Simulation summary

Compound, System, Theory, Remark, Result
HfCl₄ on a chlorinated rutile TiO₂(110) slab with 2.6 terminal and 2.6 bridging Cl per square nanometre, "intact molecule, surface coverage 0.87 nm^-2", r2SCAN+rVV10, -, E_def(surface) 1.09 eV; adsorbate preparation energy 2.35 eV; adsorbate-surface interaction energy relative to the deformed fragments -4.50 eV; nonlocal dispersion contribution to the adsorption energy -0.61 eV; change in zero-point vibrational energy on adsorption 0.03 eV; maximum harmonic frequency of the adsorbate 383 cm^-1
SF₆ adsorbed on the bare (0001) facet of Ti, "intact molecule, surface coverage 0.84 nm^-2", r2SCAN+rVV10, "the slab's magnetism is unchecked; the slab's magnetism is probably much exaggerated; at best metastable, as a reacted form is lower in r2SCAN+rVV10", E_def(surface) 0.00 eV; adsorbate preparation energy 0.00 eV; adsorbate-surface interaction energy relative to the deformed fragments -0.21 eV; nonlocal dispersion contribution to the adsorption energy -0.18 eV
Mo(C₆H₆)₂ at the β-Si₃N₄(0001) surface with F and NH densities of 6.0 and 6.0 per nm², "intact molecule, surface coverage 0.67 nm^-2", r2SCAN+rVV10, -, E_def(surface) 0.01 eV; adsorbate preparation energy 0.01 eV; adsorbate-surface interaction energy relative to the deformed fragments -0.57 eV; nonlocal dispersion contribution to the adsorption energy -0.45 eV
"adsorbed SiH₂Cl₂ on the O-terminated TiN(111) surface, where O fully occupies the next N layer and every third O carries one H", "intact molecule, surface coverage 1.08 nm^-2", r2SCAN+rVV10, an idealized termination, E_def(surface) 0.01 eV; adsorbate preparation energy 0.00 eV; adsorbate-surface interaction energy relative to the deformed fragments -0.48 eV; nonlocal dispersion contribution to the adsorption energy -0.29 eV; change in zero-point vibrational energy on adsorption 0.02 eV; maximum harmonic frequency of the adsorbate 2285 cm^-1
SiH₄(ads) on bare monoclinic-phase HfO₂(001), "intact molecule, surface coverage 0.95 nm^-2", r2SCAN+rVV10, "the surface is metastable, as it has a lower form; at best metastable, as a reacted form is lower in r2SCAN+rVV10; a bond of the surface opens", E_def(surface) 1.37 eV; adsorbate preparation energy 2.09 eV; adsorbate-surface interaction energy relative to the deformed fragments -5.08 eV; nonlocal dispersion contribution to the adsorption energy -0.29 eV; change in zero-point vibrational energy on adsorption 0.12 eV; maximum harmonic frequency of the adsorbate 2280 cm^-1
"Si₀.₅Ge₀.₅(100) with OH on each dimer's Si and H on its Ge, on alternate sides of the row, with adsorbed CF₄", "intact molecule, surface coverage 0.82 nm^-2", r2SCAN+rVV10, one random arrangement of the alloy, E_def(surface) 0.01 eV; adsorbate preparation energy 0.01 eV; adsorbate-surface interaction energy relative to the deformed fragments -0.27 eV; nonlocal dispersion contribution to the adsorption energy -0.17 eV; change in zero-point vibrational energy on adsorption 0.02 eV; maximum harmonic frequency of the adsorbate 1250 cm^-1
acetone adsorbed on a free monolayer of MoS2, "coverage 0.72 per nm², intact", r2SCAN+rVV10, -, E_def(surface) 0.00 eV; adsorbate preparation energy 0.00 eV; adsorbate-surface interaction energy relative to the deformed fragments -0.35 eV; nonlocal dispersion contribution to the adsorption energy -0.24 eV
"AlMe2Cl adsorbed on Si(111), with one OH on each top Si atom", "coverage 0.87 per nm², intact", r2SCAN+rVV10, an idealized termination, E_def(surface) 0.57 eV; adsorbate preparation energy 0.50 eV; adsorbate-surface interaction energy relative to the deformed fragments -2.64 eV; nonlocal dispersion contribution to the adsorption energy -0.33 eV
WF₆ adsorbed on the hydroxylated (110) surface of rutile SnO₂ carrying 4.7 terminal and 4.7 bridging OH per nm², "intact molecule, surface coverage 0.78 nm^-2", r2SCAN+rVV10, -, E_def(surface) 1.01 eV; adsorbate preparation energy 1.93 eV; adsorbate-surface interaction energy relative to the deformed fragments -3.58 eV; nonlocal dispersion contribution to the adsorption energy -0.36 eV
EtSH adsorbed on α-cristobalite SiO2(101) with 4.9 F per nm², "intact molecule, surface coverage 0.61 nm^-2", r2SCAN+rVV10, -, E_def(surface) 0.02 eV; adsorbate preparation energy 0.00 eV; adsorbate-surface interaction energy relative to the deformed fragments -0.40 eV; nonlocal dispersion contribution to the adsorption energy -0.21 eV
"Hf(OMe)4 adsorbed on hydroxylated α-Al2O3(0001), with 15.3 bridging OH per nm²", "intact molecule, surface coverage 0.73 nm^-2", r2SCAN+rVV10, -, E_def(surface) 1.00 eV; adsorbate preparation energy 1.74 eV; adsorbate-surface interaction energy relative to the deformed fragments -4.63 eV; nonlocal dispersion contribution to the adsorption energy -0.68 eV
AlCl₃ adsorbed on the bare (111) facet of Au, "intact molecule, surface coverage 0.86 nm^-2", r2SCAN+rVV10, the real surface's reconstruction is left out, E_def(surface) 0.02 eV; adsorbate preparation energy 0.58 eV; adsorbate-surface interaction energy relative to the deformed fragments -1.90 eV; nonlocal dispersion contribution to the adsorption energy -0.49 eV; change in zero-point vibrational energy on adsorption 0.00 eV; maximum harmonic frequency of the adsorbate 506 cm^-1
"Ti(OiPr)4 adsorbed on 4H-SiC(0001), with one H on each top Si atom", "intact molecule, surface coverage 0.64 nm^-2", r2SCAN+rVV10, -, E_def(surface) 0.01 eV; adsorbate preparation energy 0.02 eV; adsorbate-surface interaction energy relative to the deformed fragments -0.76 eV; nonlocal dispersion contribution to the adsorption energy -0.63 eV
Ti(OMe)4 adsorbed on bare Rh(111), "intact molecule, surface coverage 1.01 nm^-2", r2SCAN+rVV10, -, E_def(surface) 0.20 eV; adsorbate preparation energy 2.61 eV; adsorbate-surface interaction energy relative to the deformed fragments -5.33 eV; nonlocal dispersion contribution to the adsorption energy -1.01 eV
RuO₄ adsorbed on the bare (111) facet of Ir, "intact molecule, surface coverage 0.98 nm^-2", r2SCAN+rVV10, "at best metastable, as a reacted form is lower in r2SCAN+rVV10", E_def(surface) 0.35 eV; adsorbate preparation energy 5.26 eV; adsorbate-surface interaction energy relative to the deformed fragments -9.01 eV; nonlocal dispersion contribution to the adsorption energy -0.57 eV; change in zero-point vibrational energy on adsorption 0.01 eV; maximum harmonic frequency of the adsorbate 958 cm^-1
"SiH₄/TiC(100), clean surface", "intact molecule, surface coverage 0.82 nm^-2", r2SCAN+rVV10, "at best metastable, as a reacted form is lower in r2SCAN+rVV10", E_def(surface) 0.22 eV; adsorbate preparation energy 2.84 eV; adsorbate-surface interaction energy relative to the deformed fragments -3.90 eV; nonlocal dispersion contribution to the adsorption energy -0.26 eV; change in zero-point vibrational energy on adsorption 0.05 eV; maximum harmonic frequency of the adsorbate 2133 cm^-1
"AlMeCl2 adsorbed on Ru(0001), with a full layer of H in fcc hollows", "intact molecule, surface coverage 0.99 nm^-2", r2SCAN+rVV10, -, E_def(surface) 0.08 eV; adsorbate preparation energy 0.38 eV; adsorbate-surface interaction energy relative to the deformed fragments -1.08 eV; nonlocal dispersion contribution to the adsorption energy -0.45 eV
"SiCl₄ adsorbed on Ge(100)-(2×1) with one SH and one H per dimer, all SH on the same side of the row", "intact molecule, surface coverage 0.78 nm^-2", r2SCAN+rVV10, -, E_def(surface) 0.01 eV; adsorbate preparation energy 0.00 eV; adsorbate-surface interaction energy relative to the deformed fragments -0.32 eV; nonlocal dispersion contribution to the adsorption energy -0.24 eV; change in zero-point vibrational energy on adsorption 0.01 eV; maximum harmonic frequency of the adsorbate 610 cm^-1
tBuNH2 adsorbed on bare Mo(110), "intact molecule, surface coverage 0.89 nm^-2", r2SCAN+rVV10, -, E_def(surface) 0.10 eV; adsorbate preparation energy 0.07 eV; adsorbate-surface interaction energy relative to the deformed fragments -1.66 eV; nonlocal dispersion contribution to the adsorption energy -0.46 eV
Sn(NMe2)4 adsorbed on bare W(110), "intact molecule, surface coverage 0.88 nm^-2", r2SCAN+rVV10, "at best metastable, as a reacted form is lower in r2SCAN+rVV10", E_def(surface) 0.48 eV; adsorbate preparation energy 2.32 eV; adsorbate-surface interaction energy relative to the deformed fragments -6.50 eV; nonlocal dispersion contribution to the adsorption energy -1.36 eV
Ta(NtBu)(NEt2)3 adsorbed on bare Cu(111), "coverage 0.67 per nm², intact", r2SCAN+rVV10, -, E_def(surface) 0.00 eV; adsorbate preparation energy 0.18 eV; adsorbate-surface interaction energy relative to the deformed fragments -1.75 eV; nonlocal dispersion contribution to the adsorption energy -1.17 eV
dicobalt hexacarbonyl tert-butylacetylene adsorbed on bare RuAl(110), "intact molecule, surface coverage 1.00 nm^-2", r2SCAN+rVV10, "at best metastable, as a reacted form is lower in r2SCAN+rVV10", E_def(surface) 0.51 eV; adsorbate preparation energy 4.05 eV; adsorbate-surface interaction energy relative to the deformed fragments -8.75 eV; nonlocal dispersion contribution to the adsorption energy -1.19 eV
"CoCp(CO)2 adsorbed on fluorinated wurtzite ZnO(10-10), with 11.9 F per nm²", "intact molecule, surface coverage 0.75 nm^-2", r2SCAN+rVV10, "the surface is metastable, as it has a lower form; a bond of the surface opens", E_def(surface) 1.00 eV; adsorbate preparation energy 0.10 eV; adsorbate-surface interaction energy relative to the deformed fragments -2.41 eV; nonlocal dispersion contribution to the adsorption energy -0.40 eV
"HCl adsorbed on fluorinated bixbyite In2O3(111), with 3.4 bridging F per nm²", "coverage 0.56 per nm², intact", r2SCAN+rVV10, "at best metastable, as a reacted form is lower in r2SCAN+rVV10", E_def(surface) 0.05 eV; adsorbate preparation energy 0.00 eV; adsorbate-surface interaction energy relative to the deformed fragments -0.30 eV; nonlocal dispersion contribution to the adsorption energy -0.12 eV; change in zero-point vibrational energy on adsorption 0.04 eV; maximum harmonic frequency of the adsorbate 2931 cm^-1
MoOCl4 adsorbed on bare β-Mo2N(001), "coverage 0.69 per nm², intact", r2SCAN+rVV10, "the surface is metastable, as it has a lower form", E_def(surface) 0.67 eV; adsorbate preparation energy 3.19 eV; adsorbate-surface interaction energy relative to the deformed fragments -10.59 eV; nonlocal dispersion contribution to the adsorption energy -0.78 eV; change in zero-point vibrational energy on adsorption 0.03 eV; maximum harmonic frequency of the adsorbate 709 cm^-1
atomic N adsorbed on amorphous InGaZnO4 with 6.9 OH per nm², coverage 0.86 per nm², r2SCAN+rVV10, "one small patch, and a learned potential made the glass; the surface is metastable, as it has a lower form; a bond of the surface opens", E_def(surface) 2.99 eV; adsorbate-surface interaction energy relative to the deformed fragments -4.75 eV; nonlocal dispersion contribution to the adsorption energy -0.08 eV; change in zero-point vibrational energy on adsorption 0.12 eV; maximum harmonic frequency of the adsorbate 1083 cm^-1
"HfCp2Me2 adsorbed on hydroxylated monoclinic ZrO2(-111), with 4.5 bridging OH per nm²", "intact molecule, surface coverage 0.75 nm^-2", r2SCAN+rVV10, a bond of the surface opens, E_def(surface) 0.15 eV; adsorbate preparation energy 0.09 eV; adsorbate-surface interaction energy relative to the deformed fragments -1.30 eV; nonlocal dispersion contribution to the adsorption energy -0.57 eV
"SiH2(NEt2)2 adsorbed on bare CoSi2(111), ending in a Si-Co-Si trilayer", "intact molecule, surface coverage 0.91 nm^-2", r2SCAN+rVV10, "partly dissociated, with a bond stretched by over 18%; at best metastable, as a reacted form is lower in r2SCAN+rVV10", E_def(surface) 0.34 eV; adsorbate preparation energy 5.01 eV; adsorbate-surface interaction energy relative to the deformed fragments -7.58 eV; nonlocal dispersion contribution to the adsorption energy -0.98 eV
CF₂ on the bare (001) surface of TiSi₂ in the C54 structure, "intact molecule, surface coverage 0.64 nm^-2", r2SCAN+rVV10, "a lower site may have been missed; the thin slab distorts; the surface is metastable, as it has a lower form; at best metastable, as a reacted form is lower in r2SCAN+rVV10", E_def(surface) 0.45 eV; adsorbate preparation energy 0.79 eV; adsorbate-surface interaction energy relative to the deformed fragments -4.05 eV; nonlocal dispersion contribution to the adsorption energy -0.20 eV; change in zero-point vibrational energy on adsorption 0.04 eV; maximum harmonic frequency of the adsorbate 765 cm^-1
"SiMe2(NMe2)2 adsorbed on AlN(0001), with NH2 on three in four of the top Al atoms and NH3 on the rest", "intact molecule, surface coverage 1.00 nm^-2", r2SCAN+rVV10, the slab has an unscreened polarization field, E_def(surface) 0.03 eV; adsorbate preparation energy 0.10 eV; adsorbate-surface interaction energy relative to the deformed fragments -0.72 eV; nonlocal dispersion contribution to the adsorption energy -0.46 eV
"SiCl4 adsorbed on bare tetragonal SrTiO3(001), TiO2-ended", "coverage 0.83 per nm², intact", r2SCAN+rVV10, "the real surface's reconstruction is left out; at best metastable, as a reacted form is lower in r2SCAN+rVV10", E_def(surface) 1.91 eV; adsorbate preparation energy 3.60 eV; adsorbate-surface interaction energy relative to the deformed fragments -7.65 eV; nonlocal dispersion contribution to the adsorption energy -0.46 eV; change in zero-point vibrational energy on adsorption 0.03 eV; maximum harmonic frequency of the adsorbate 909 cm^-1